Simulation summary

crystal & case & functional & remark & result \\
\hline
the gas-phase protolysis TaBr5 + (CH3)2NNH2 → Ta(CH3N(CH3)NH)Br4 + HBr & - & PW6B95-D3(BJ)//ωB97X-D3(BJ) & the same calculation in ωB97M-V missed its lab check on transition metals' reaction enthalpies & Δ$_r$H(298 K) -29.0 kJ mol⁻¹ \\
gas-phase dissociative electron attachment e⁻ + TeMe(NEt2) → Te(NEt2) + CH3⁻ & - & B2GP-PLYP-D3(BJ)//ωB97X-D3(BJ) & not checked against measurements & thermochemical onset at 0 K 2.00 eV \\
precursor complex for the gas-phase BCl$_3$ + SiHCl → BCl$_2$SiHCl$_2$ insertion & spin multiplicity 1 & r2SCAN-D4//ωB97X-D3(BJ) & not checked against measurements & 298 K enthalpy referenced to the isolated reactants -76.2 kJ mol⁻¹ \\
MFM capacitor of o-phase (Pca21) Hf$_{0.5}$Zr$_{0.5}$O$_2$ (001) with its ZrN(001) top and bottom electrodes shorted & 8 cation planes thick, ordered alloy, rock-salt ZrN strained to fit the film, abrupt single-domain model, polarization counted from cubic fluorite, polarized from bottom to top, with one O moved from the film's outermost layer into the electrode at the top interface, one per 53 Å², neutral cell & PBEsol with a finer k-mesh on r2SCAN+rVV10 geometries & the same calculation in r2SCAN+rVV10 missed its lab check & energy to transfer that O atom into the electrode 3.18 eV \\